Computed values

SrCaAg in C2/m, neutral Sr vacancy; DFT-r2SCAN; change in net magnetic moment per vacancy 0.13 μB
monoclinic Ba₂O₁₃Ti₆ in C2/m, neutral O vacancy (VO); DFT-r2SCAN; change in net magnetic moment per vacancy 0.10 μB
Y3Ag2Zn9 in Immm, neutral Zn vacancy; r2SCAN+rVV10; change in net magnetic moment per vacancy 0.00 μB
orthorhombic CuNd₂RbS₄ in Cmcm, neutral S vacancy (VS); r2SCAN+rVV10 (remark: 4f moments left out); change in net magnetic moment per vacancy 0.00 μB
ZrAuGa2 in P4/mmm, neutral Ga vacancy; DFT-r2SCAN; change in net magnetic moment per vacancy 0.00 μB
monoclinic Cu₄Dy₄K₂Se₉ in C2/m, neutral Cu vacancy (VCu); DFT-r2SCAN (remark: 4f moments left out); change in net magnetic moment per vacancy 0.00 μB
orthorhombic NSiTi₃ in Cmcm, neutral N vacancy (VN); DFT-r2SCAN; change in net magnetic moment per vacancy 0.00 μB
Gd2Mo3O12 in Pba2, neutral Mo vacancy; DFT-r2SCAN; change in net magnetic moment per vacancy 0.00 μB
spinel CoO₄Rh₂, neutral O vacancy (VO); DFT-r2SCAN; change in net magnetic moment per vacancy 0.00 μB
tetragonal AgBO₄Zn₂ in I4̄2m, neutral O vacancy (VO); DFT-r2SCAN; change in net magnetic moment per vacancy 0.00 μB
orthorhombic Cd₃STe₂ in Fdd2, neutral Cd vacancy (VCd); r2SCAN+rVV10; change in net magnetic moment per vacancy 0.00 μB
monoclinic Ag₂CdSe₃SiTe in Cm, neutral Te vacancy (VTe); r2SCAN+rVV10; change in net magnetic moment per vacancy 0.00 μB
orthorhombic AsInTeZn in Pmn2₁, neutral Zn vacancy (VZn); r2SCAN+rVV10 (remark: unsure); change in net magnetic moment per vacancy 0.00 μB
rhombohedral MgN₂Ti in R3̄m, neutral N vacancy (VN); DFT-PBEsol; change in net magnetic moment per vacancy 0.00 μB
orthorhombic Al₄CoLa in Pmma, neutral Co vacancy (VCo); DFT-r2SCAN; change in net magnetic moment per vacancy 0.00 μB
Lu4Hf3O12 in P-1, neutral O vacancy; DFT-r2SCAN; change in net magnetic moment per vacancy 0.00 μB
monoclinic MnO₄V in C2/c, neutral Mn vacancy (Vac_Mn); r2SCAN+U; change in net magnetic moment per vacancy 5 μB
orthorhombic Ag₃NaO₂ in Ibam, neutral O vacancy (VO); DFT-r2SCAN; change in net magnetic moment per vacancy 0.00 μB
Nd2GeS in C2/c, neutral S vacancy; DFT-r2SCAN (remark: 4f moments left out); change in net magnetic moment per vacancy 0.00 μB
orthorhombic Ag₂Ca₂Zn in Immm, neutral Ca vacancy (VCa); DFT-r2SCAN; change in net magnetic moment per vacancy 0.00 μB
RbAuSn3 in I4mm, neutral Sn vacancy; DFT-r2SCAN; change in net magnetic moment per vacancy 0.00 μB
orthorhombic MgNZr₃ in Cmcm, neutral N vacancy (VN); DFT-r2SCAN; change in net magnetic moment per vacancy 0.00 μB
trigonal GeIn₂Se₂ in P3̄m1, neutral Se vacancy (VSe); r2SCAN+rVV10; change in net magnetic moment per vacancy 0.00 μB
Ag2CdGeS4 in Pmn21, neutral Ag vacancy; DFT-r2SCAN; change in net magnetic moment per vacancy 0.00 μB
CsErZnO3 in Cmcm, neutral O vacancy; DFT-r2SCAN (remark: 4f moments left out); change in net magnetic moment per vacancy 0.00 μB
monoclinic Ga₄O₈Ti in C2/m, neutral O vacancy (VO); DFT-r2SCAN; change in net magnetic moment per vacancy 0.00 μB
orthorhombic Ga₂O₄V in Imma, neutral O vacancy (Vac_O); DFT-r2SCAN; change in net magnetic moment per vacancy 0.00 μB
hexagonal Ag₃Ca₂Mg in P6₃/mmc, neutral Ca vacancy (VCa); DFT-r2SCAN; change in net magnetic moment per vacancy 0.00 μB
hexagonal GeNNa in P6₃mc, neutral N vacancy (VN); DFT-r2SCAN; change in net magnetic moment per vacancy 1 μB
Bi4Ta2O11 in P-1, neutral O vacancy; DFT-r2SCAN; change in net magnetic moment per vacancy 0.00 μB
NaCa8SmTi10Si10O50 in P1, neutral O vacancy; r2SCAN+U (remark: 4f moments left out); change in net magnetic moment per vacancy 2 μB
Nb4InAlC2 in P-6m2, neutral C vacancy; DFT-r2SCAN; change in net magnetic moment per vacancy 0.00 μB